Calculations on Ta3Mo4 (001) in I4/mmm (11.2 Å thin film) with r2SCAN yield a work function Φ of 3.82 eV.
With HSE06, we obtain for Au2Ag (100) in Pnma (8.7 Å thin film) (remark: doubtful: the k-mesh, or the interpolation on it, may be too coarse) a work function Φ of 4.49 eV.
Calculations on the (110) surface of YCrO4 in I41/amd (10.0 Å film) with GAM yield a work function Φ of 4.93 eV.
With LAK, we obtain for SrCaGe (100) in P4/nmm (7.3 Å thin film) (remark: doubtful) a work function Φ of 2.96 eV.
Calculations on SrMg2Ag2Sn2 (10-10) in R-3m (6.8 Å thin film) with HSE06 yield a work function Φ of 3.83 eV.
With r2SCAN, we obtain for YSc8 (110) in I4/mmm (6.9 Å thin film) a work function Φ of 2.87 eV.
With optB88-vdW, we obtain for the (110) surface of Sc4Ru3Si in P4/mmm (6.9 Å film) a work function Φ of 4.48 eV.
With HSE06, we obtain for a neutral Te-on-Bi antisite (next to 2 Se and 4 Te) in a sheet of Bi2Sb4SeTe8 (30-site supercell) (remark: doubtful) a work function Φ of 4.91 eV.
With r2SCAN, we obtain for Pd4Cu (110) in I4/mmm (3.9 Å thin film) a work function Φ of 5.00 eV.
With vdW-DF3-opt2, we obtain for the (001) surface of BaRh4Sn6 in I-42m (9.6 Å film) a work function Φ of 4.41 eV.
Calculations on Ti4Mo3 (0001) in R-3m (12.8 Å thin film) with r2SCAN yield a work function Φ of 3.95 eV.
Calculations on CaScPt2Ga2 (11-20) in P-3m1 (8.7 Å thin film) with r2SCAN yield a work function Φ of 3.84 eV.
With LDA, we obtain for LaPtAuAl2 (100) in P4/nmm (8.7 Å thin film) a work function Φ of 4.13 eV.
With PBEsol, we obtain for a (110)-oriented film of SnAs (thickness ~12 Å, Al replacing the outermost Sn atoms) a work function Φ of 4.55 eV.
Calculations on CuZn3Ga (010) in Cmcm (17.2 Å thin film) with HISS yield a work function Φ of 4.00 eV.
With optPBE-vdW, we obtain for SnZn2Sb2 (100) in I4cm (16.6 Å thin film) a work function Φ of 4.96 eV.
Calculations on a (101)-oriented film of VCr4Al (thickness: approx. 8 Å) with PBEsol yield a work function Φ of 4.07 eV.
With vdW-DF2, we obtain for MgAg8Sn2 (110) in C2/m (11.8 Å thin film) a work function Φ of 4.21 eV.
With LDA, we obtain for ZrNbNiP (010) in P2_1/m (8.9 Å thin film) a work function Φ of 4.06 eV.
With HSEsol+SOC, we obtain for LuPtAl (100) in Pnma (10.0 Å thin film) a work function Φ of 3.00 eV.
With r2SCAN, we obtain for Ru3RhAl4 (100) in I4/mmm (6.3 Å thin film) a work function Φ of 4.77 eV.
Calculations on RhPtCu4 (101) in P4/mmm (10.5 Å thin film) with r2SCAN yield a work function Φ of 4.74 eV.
Calculations on a two-dimensional structure of AgSb2Te4 in R-3m (layer count 1) with rVV10 yield a work function Φ of 5.02 eV.
With PBEsol, we obtain for Ti3TaRu4 (110) in P4/mmm (8.7 Å thin film) a work function Φ of 4.66 eV.
With HSE06, we obtain for UOs2 (10-10) in P6_3/mmc (9.3 Å thin film) a work function Φ of 4.01 eV.
With r2SCAN, we obtain for the (010) surface of Ni7Zn3 in C2/m (3.6 Å film) (remark: doubtful) a work function Φ of 4.65 eV.
Calculations on a (100)-oriented film of Mg2Ru2Sn (~10 Å thick, indexed on the ordered crystal's axes, outermost Mg replaced by Cd) with HSE06 (remark: doubtful: the cells may be in different spin or electronic states, so their differences needn't come from the stated change) yield a work function Φ of 3.96 eV.
Calculations on the (100) surface of BaNiAuP in P4/nmm (5.8 Å film) with MVS yield a work function Φ of 3.01 eV.
Calculations on a (001)-oriented film of NbV2Ga2 (film thickness ca. 10 Å, Miller indices {110} in the underlying tetragonal lattice, Ti substitution at the outermost V positions) with HSE12s (remark: doubtful) yield a work function Φ of 2.85 eV.
Calculations on NbVB (001) in I4/mmm (13.0 Å thin film) with MGGAC yield a work function Φ of 3.67 eV.
With PBEsol, we obtain for YScPd (001) in Pnma (4.2 Å thin film) a work function Φ of 2.61 eV.
Calculations on LaIr2B2C (100) in I4/mmm (7.7 Å thin film) with rev-vdW-DF2 yield a work function Φ of 4.40 eV.